First-principles data

When C on Al's site next to Cl on O's site in α-Al2O3 (space group R-3c) (charge 0) is calculated with r²SCAN (remark: such values missed their lab check), the initial-state O 1s core-level binding energy shift relative to the pristine crystal for an atom 1.7 Å from the defect center is 1.66 eV, the initial-state O 1s core-level binding energy shift relative to the pristine crystal for an atom 1.8 Å from the defect center is 1.91 eV, the initial-state ΔEB(O 1s), defective minus perfect crystal, for a single atom 2.6 Å from the defect centre (lower signed value of 2 site types there) is -1.18 eV, the initial-state O 1s core-level shift (CLS, binding-energy scale) from pristine bulk for one atom in the shell 2.6 Å from the defect center, higher in value of the shell's 2 site classes is -1.10 eV, the initial-state O 1s core-level binding energy shift relative to the pristine crystal for an atom 2.8 Å from the defect center is 0.19 eV and the initial-state ΔEB(O 1s), defective minus perfect crystal, for a single atom 2.9 Å from the defect centre (lower signed value of 2 site types there) is -1.28 eV.
When Zn_In–Ge_In in bixbyite indium(III) oxide (q = 0, In sites with In–O = 2.18 Å (×6) and In–O = 2.13–2.23 Å (×6), respectively) is calculated with r²SCAN (remark: such values missed their lab check), the initial-state contribution to the O 1s XPS binding-energy shift from the pristine crystal, averaged over 2 atoms 3.5 Å from the defect centre is 0.21 eV, the initial-state O 1s core-level binding energy shift relative to the pristine crystal for an atom 3.6 Å from the defect center is -0.36 eV and the initial-state O 1s core-level binding energy shift relative to the pristine crystal for an atom 5.6 Å from the defect center is 0.16 eV.
We ran r²SCAN on H_i–Hf_Al in rhombohedral LAO (q = 0) (remark: such values missed their lab check) and found that its initial-state contribution to the O 1s XPS binding-energy shift from the pristine crystal, averaged over 2 atoms 4.3 Å from the defect centre is -0.25 eV.
We ran r²SCAN on B on Mg's site next to Li on Mg's site in MgO (space group Fm-3m) (charge 0) (remark: such values missed their lab check) and found that its initial-state contribution to the O 1s XPS binding-energy shift from the pristine crystal, averaged over 2 atoms 1.4 Å from the defect centre is 1.50 eV, its initial-state O 1s core-level binding energy shift relative to the pristine crystal for an atom 2.2 Å from the defect center is -0.23 eV, its initial-state O 1s core-level binding energy shift relative to the pristine crystal for an atom 2.4 Å from the defect center is 1.67 eV, its initial-state O 1s core-level binding energy shift relative to the pristine crystal for an atom 2.6 Å from the defect center is -0.36 eV, its initial-state contribution to the O 1s XPS binding-energy shift from the pristine crystal, averaged over 2 atoms 2.9 Å from the defect centre is -0.22 eV and its initial-state O 1s core-level binding energy shift relative to the pristine crystal for an atom 3.2 Å from the defect center is -0.80 eV.